Computed values

Nb2O5 (space group Pbam, #55)
functional: DFT (PBE)
remark: doubtful: it includes the strain energy of another functional's geometry
energy per atom referenced to the I4/mmm structure: -64.51 meV atom⁻¹